We ran r²SCAN+rVV10 on C28H34N4O2 (P-1, #2) and found that its bulk over shear modulus is 2.71, its longitudinal sound speed is 4.16 km/s, its transverse sound speed is 2.07 km/s, its mean sound speed is 2.32 km/s, its Debye temperature is 342 K and its minimum lattice thermal conductivity is 1.1 W/(m K).

When Na4P2S6 (sodium hexathiohypodiphosphate) (C2/m, #12) is calculated with r2SCAN meta-GGA, the bulk over shear modulus is 1.66, the longitudinal sound speed is 4.49 km/s, the transverse sound speed is 2.59 km/s, the mean sound speed is 2.88 km/s, the Debye temperature is 303 K and the minimum lattice thermal conductivity is 0.67 W/(m K).

We ran r2SCAN meta-GGA on CuSSe2Y4 (P2/m, #10) (remark: metallic, and in good metals electrons carry most of the heat) and found that its bulk over shear modulus is 1.93, its longitudinal sound speed is 4.88 km/s, its transverse sound speed is 2.71 km/s, its mean sound speed is 3.01 km/s, its Debye temperature is 315 K and its minimum lattice thermal conductivity is 0.70 W/(m K).

When Bi2NiRuZr2 (I-42d, #122) is calculated with r2SCAN meta-GGA, the bulk over shear modulus is 2.09, the longitudinal sound speed is 4.57 km/s, the transverse sound speed is 2.47 km/s, the mean sound speed is 2.75 km/s, the Debye temperature is 296 K and the minimum lattice thermal conductivity is 0.69 W/(m K).